Simulation summary

alpha-quartz SiO$_2$, oxygen-site fluorine (FO), total spin moment of 1 μB in the 0 charge state and 0 μB in the -1 charge state, with a metastable structure in the 0 charge state by DD-r2SCAN (remark: one charge is never the lowest (negative U); it has rearranged away from the named sites) => (-/0) charge transition level above the VBM 6.62 eV, (-/0) charge transition level below the CBM 3.96 eV
bare a-HfO$_2$ slab, etch step *HfBr3 + HBr(g) → *HfBr3-Br + H (on 1 O) (HBr splitting its H-Br bond; once the site has reacted with 3 HBr), lateral cell area of 1.19 nm² by r2SCAN+rVV10 (remark: not checked against measurements; one patch of a glass that a learned potential made) => adsorption energy before reaction (negative if bound) -0.32 eV